Computed values

Task: estimate the r2SCAN+rVV10 result for a short-circuited TiC(111)/Hf₀.₅Zr₀.₅O₂(001)/TiC(111) capacitor with a polar Pca2_1 film and C-terminated electrodes (8 cation planes thick, ordered alloy, rock-salt TiC strained to fit the film, single domain, polarization counted from cubic fluorite, at the interface that the polarization points away from) (remark: not checked against measurements; an electrode reconstructed; an interface reacted).
Answer: surface density of contacts between the film's Zr and the electrode's Ti 8.8 per nm², shortest Zr(film)–Ti(electrode) distance 3.21 Å, mean interfacial bond length between film Zr and electrode Ti 3.55 Å, surface density of contacts between the film's Hf and the electrode's Ti 8.8 per nm², shortest Hf(film)–Ti(electrode) distance 3.38 Å and mean interfacial bond length between film Hf and electrode Ti 3.68 Å

Q: What does r2SCAN+rVV10 give for a short-circuited TiN(111)/Hf₀.₅Zr₀.₅O₂(001)/TiN(111) capacitor with a polar Pca2_1 film and Ti-terminated electrodes (8 cation planes thick, ordered alloy, rock-salt TiN strained to fit the film, abrupt single-domain model, polarization counted from cubic fluorite, with 1/2 F added for each outermost cation at its top interface, polarized away from the top interface, at the interface that the polarization points toward) (remark: not checked against measurements; the film reconstructed here)?
A: The surface density of contacts between the film's Zr and the electrode's Ti is 13.9 per nm², the shortest Zr(film)–Ti(electrode) distance is 2.87 Å and the mean interfacial bond length between film Zr and electrode Ti is 3.37 Å.